## alpha-quartz SiO2, aluminum substituting for silicon next to carbon substituting for silicon (AlSi–CSi), total spin moment of 1 μB in the 0 charge state and 0 μB in the -1 charge state
DFT (r2SCAN) results
remark: such values missed their lab check
Franck–Condon shift d_FC in charge state -1, from the geometry of charge state 0: 2.33 eV

## baddeleyite-type HfO2, nitrogen substituting for oxygen next to tantalum substituting for hafnium (NO–TaHf), 4-fold Hf-coordinated O site, mean distance 2.20 Å, total magnetic moment 1 μB for q = +1 and 0 μB for q = 0, metastable configuration for q = +1
DFT (r2SCAN) results
remark: one charge is never the lowest (negative U); from an extrapolated curve; such values missed their lab check
Franck–Condon shift d_FC in charge state +1, from the geometry of charge state 0: 0.96 eV
Huang–Rhys factor in charge state +1, starting from the geometry of charge state 0: 30

## ordered Hf0.5Zr0.5O2 (Pc), strontium substituting for hafnium (SrHf), total spin moment of 2 μB in the +2 charge state and 1 μB in the +1 charge state
HISS results
remark: the same atoms are lower as another defect; such values missed their lab check
Franck–Condon shift d_FC in charge state +2, from the geometry of charge state +1: 1.34 eV
Huang–Rhys factor in charge state +2, starting from the geometry of charge state +1: 42
effective phonon energy ħΩ in charge state +2, along the +2/+1 configuration coordinate: 27 meV
Franck–Condon shift d_FC in charge state +1, from the geometry of charge state +2: 1.52 eV
Huang–Rhys factor in charge state +1, starting from the geometry of charge state +2: 46
effective phonon energy ħΩ in charge state +1, along the +2/+1 configuration coordinate: 29 meV

## zincblende AlAs (F-43m), aluminum on the arsenic site (AlAs), total spin moment of 2 μB in the 0 charge state and 1 μB in the -1 charge state
DFT (r2SCAN) results
remark: such values missed their lab check
Franck–Condon shift d_FC in charge state 0, from the geometry of charge state -1: 0.26 eV
Huang–Rhys factor in charge state 0, starting from the geometry of charge state -1: 13
effective phonon energy ħΩ in charge state 0, along the 0/-1 configuration coordinate: 18 meV
Franck–Condon shift d_FC in charge state -1, from the geometry of charge state 0: 0.25 eV
Huang–Rhys factor in charge state -1, starting from the geometry of charge state 0: 13
effective phonon energy ħΩ in charge state -1, along the 0/-1 configuration coordinate: 17 meV

## α-Al2O3 (R-3c), tungsten substituting for aluminum (WAl), total spin moment of 3 μB in the 0 charge state and 2 μB in the -1 charge state
DFT (r2SCAN) results
remark: a lower state was found; such values missed their lab check
Franck–Condon shift d_FC in charge state 0, from the geometry of charge state -1: 1.51 eV
Huang–Rhys factor in charge state 0, starting from the geometry of charge state -1: 32
effective phonon energy ħΩ in charge state 0, along the 0/-1 configuration coordinate: 39 meV
Franck–Condon shift d_FC in charge state -1, from the geometry of charge state 0: 1.19 eV
Huang–Rhys factor in charge state -1, starting from the geometry of charge state 0: 26
effective phonon energy ħΩ in charge state -1, along the 0/-1 configuration coordinate: 36 meV

## 3C-SiC (F-43m), cobalt substituting for silicon (CoSi), total spin moment of 4 μB in the -1 charge state and 3 μB in the -2 charge state
hybrid DFT (HSE06) results
remark: the spin is unsure; such values missed their lab check
Franck–Condon shift d_FC in charge state -1, from the geometry of charge state -2: 0.25 eV
Huang–Rhys factor in charge state -1, starting from the geometry of charge state -2: 2.8
effective phonon energy ħΩ in charge state -1, along the -1/-2 configuration coordinate: 81 meV
Franck–Condon shift d_FC in charge state -2, from the geometry of charge state -1: 0.25 eV
Huang–Rhys factor in charge state -2, starting from the geometry of charge state -1: 2.7
effective phonon energy ħΩ in charge state -2, along the -1/-2 configuration coordinate: 81 meV

## cubic GaAs, bismuth substituting for gallium (BiGa), total spin moment of 1 μB in the +1 charge state and 0 μB in the 0 charge state
DFT (r2SCAN) results
remark: such values missed their lab check
Franck–Condon shift d_FC in charge state +1, from the geometry of charge state 0: 0.09 eV
Huang–Rhys factor in charge state +1, starting from the geometry of charge state 0: 4.6
effective phonon energy ħΩ in charge state +1, along the +1/0 configuration coordinate: 19 meV
Franck–Condon shift d_FC in charge state 0, from the geometry of charge state +1: 0.10 eV
Huang–Rhys factor in charge state 0, starting from the geometry of charge state +1: 4.7
effective phonon energy ħΩ in charge state 0, along the +1/0 configuration coordinate: 19 meV

## zincblende ZnSe (F-43m), germanium substituting for zinc (GeZn), total spin moment of 0 μB in the +2 charge state and 1 μB in the +1 charge state
HISS results
remark: such values missed their lab check
Franck–Condon shift d_FC in charge state +2, from the geometry of charge state +1: 0.63 eV
Huang–Rhys factor in charge state +2, starting from the geometry of charge state +1: 27
effective phonon energy ħΩ in charge state +2, along the +2/+1 configuration coordinate: 23 meV
Franck–Condon shift d_FC in charge state +1, from the geometry of charge state +2: 0.66 eV
Huang–Rhys factor in charge state +1, starting from the geometry of charge state +2: 31
effective phonon energy ħΩ in charge state +1, along the +2/+1 configuration coordinate: 21 meV